DFT results

At the rev-vdW-DF2 level, Ta(CH3)2Cl2* on Si-terminated TaSi2(10-12) (remark: the surface itself rearranges; some starts fell apart, so it may be short-lived) shows a shortest Ta–Si bond length between adsorbate and surface of 2.57 Å, a nearest-neighbor distance from adsorbate Ta to surface Ta of 2.93 Å, a shortest C–Ta bond length between adsorbate and surface of 2.35 Å, a shortest Cl–Ta bond length between adsorbate and surface of 2.57 Å, a shortest Cl–Si bond length between adsorbate and surface of 2.29 Å and a maximum Ta-C bond length within the adsorbate of 2.47 Å.